First-principles data

bixbyite Y2O3, Y-site Bi, 0 charge state, on the 6-fold coordinated Y site (Y–O = 2.28 Å) by r²SCAN → mean Bader charge per atom for 6 O atoms lying 2.4 Å from the defect center -1.42 e, mean Bader charge per atom for 6 Y atoms lying 3.5 Å from the defect center 2.20 e, mean Bader charge per atom for 3 Y atoms lying 4.0 Å from the defect center 2.20 e, mean Bader charge per atom for 2 Y atoms lying 5.3 Å from the defect center 2.21 e
baddeleyite-type HfO2, Cu interstitial defect adjacent to Hf-site Si, charge state -1 by r²SCAN → Bader charge on a single O atom at 4.0 Å from the defect centre -1.29 e, mean Bader charge per atom for 2 Hf atoms lying 4.1 Å from the defect center 2.65 e, Bader charge on a single O atom at 4.6 Å from the defect centre -1.35 e
hydroxylated hexagonal La2O3(0001) surface at a coverage of 10.0 OH nm⁻², surface O atom (bonded to 3 La, and to W of the adsorbate; 0.7 Å below the adsorbate-free surface's top heavy atom) beside the adsorbed product of the step O-H* + WF6 → O-WF5* + HF, areal coverage of 0.83 per square nanometer by r²SCAN on r²SCAN+rVV10 geometries (remark: one of several forms of this termination; the surface is metastable, as it has a lower form; the product may have lower forms) → ground-state Bader charge of O -1.16 e
monoclinic ZrO2 (space group P21/c), Zr-site Si adjacent to Zr-site Ca, charge state -2 by r²SCAN → Bader charge on a single O atom at 1.3 Å from the defect centre -1.49 e, Bader charge on a single O atom at 1.4 Å from the defect centre -1.49 e, Bader charge on a single O atom at 2.4 Å from the defect centre -1.50 e, Bader charge on a single O atom at 2.6 Å from the defect centre -1.35 e, Bader charge on a single O atom at 2.7 Å from the defect centre -1.30 e, Bader charge of one O atom 3.0 Å from the defect center (lower value of the 2 types at that distance) -1.52 e
Si0.5Ge0.5(100)-(2×1):Cl with one Cl per dimer atom, O atom (bonded to 2 Si of the surface) of reacted N2O (split into N2 (with no bond to the surface) and O (on Si)), areal coverage of 0.82 per square nanometer by r²SCAN on r²SCAN+rVV10 geometries (remark: one random arrangement of the alloy; other products may be lower) → ground-state Bader charge of O -1.64 e, Bader charge of O with the core hole (hole charge included) -0.97 e, Bader electrons gained by the adsorbate upon core-hole creation (overestimates the charge transfer) 0.33
OH-terminated α-cristobalite SiO2(101) bearing 4.9 single Si–OH groups per square nanometer, O atom (in Cl2HO3Si; bonded to O and Si) of the adsorbed product of the step O-SiHCl2* + O3 → O-SiCl2(OOOH)* (earlier: SiHCl3 binds at O-H and loses Cl as HCl), areal coverage of 0.61 per square nanometer by r²SCAN on r²SCAN+rVV10 geometries (remark: the product may have lower forms) → ground-state Bader charge of O -0.84 e, Bader charge of O with the core hole (hole charge included) -0.48 e, Bader electrons gained by the adsorbate upon core-hole creation (overestimates the charge transfer) 0.10
bare (110) face of InP, O atom (bonded to H and C; donating an H bond to O) of intact adsorbed hexafluoroacetylacetone (enol), areal coverage of 0.68 per square nanometer by r²SCAN on r²SCAN+rVV10 geometries → ground-state Bader charge of O -1.21 e, Bader charge of O with the core hole (hole charge included) -0.75 e, Bader electrons gained by the adsorbate upon core-hole creation (overestimates the charge transfer) 0.40
one oxygen atom introduced into the amorphous TiB2 structure, in one cell, at the highest saddle of the easiest endless path, with nearby atoms B 1.75, Ti 2.00, Ti 2.02, Ti 2.02 Å away by r²SCAN (remark: a learned potential made the glass) → Bader charge QB of oxygen -1.31 e, approximate partial volume of O 6.5 Å^3, largest displacement of any host atom (here B) 0.25 Å
rutile TiO2 (space group P42/mnm), Ag on Ti's site, charge +1 by r²SCAN (remark: metastable, as the same atoms form a lower defect) → mean Bader charge per atom for 6 O atoms lying 2.0 Å from the defect center -0.98 e, mean Bader charge per atom for 2 Ti atoms lying 3.0 Å from the defect center 2.35 e, mean Bader charge per atom for 4 O atoms lying 3.5 Å from the defect center -1.16 e, mean Bader charge per atom for 3 O atoms lying 3.6 Å from the defect center -1.16 e, mean Bader charge per atom for 2 O atoms lying 4.1 Å from the defect center -1.17 e
monoclinic Ga2O3, O interstitial adjacent to Ga-site Ti, -1 charge state, on the gallium site with 6 oxygen neighbors between 1.94 and 2.07 Å by r²SCAN → Bader charge on a single O atom at 1.0 Å from the defect centre -1.19 e, mean Bader charge per atom for 2 O atoms lying 1.9 Å from the defect center -1.24 e, Bader charge on a single O atom at 2.3 Å from the defect centre -1.30 e, mean Bader charge per atom for 2 Ga atoms lying 2.3 Å from the defect center 1.95 e, Bader charge on a single O atom at 2.5 Å from the defect centre -1.28 e, Bader charge on a single O atom at 2.8 Å from the defect centre -1.31 e
cubic In2O3, O-site N adjacent to In-site Mo, +2 charge state, on the indium site with 6 oxygen neighbors between 2.13 and 2.23 Å by r²SCAN → Bader charge on a single O atom at 3.2 Å from the defect centre -1.28 e, Bader charge on a single O atom at 3.5 Å from the defect centre -1.27 e, mean Bader charge per atom for 3 O atoms lying 3.6 Å from the defect center -1.28 e, mean Bader charge per atom for 2 O atoms lying 3.7 Å from the defect center -1.27 e, Bader charge on a single In atom at 3.7 Å from the defect centre 1.93 e, Bader charge on a single In atom at 3.9 Å from the defect centre 1.93 e
NH/TiN(111) (1 ML, bulk-continuation N sites), O atom (bonded to C, and to Ti of the surface; accepting an H bond from O) of intact adsorbed hexafluoroacetylacetone (enol), areal coverage of 1.08 per square nanometer by r²SCAN on r²SCAN+rVV10 geometries (remark: an idealized termination; a bond of the surface opens) → ground-state Bader charge of O -1.12 e, Bader charge of O with the core hole (hole charge included) -0.68 e, Bader electrons gained by the adsorbate upon core-hole creation (overestimates the charge transfer) 0.48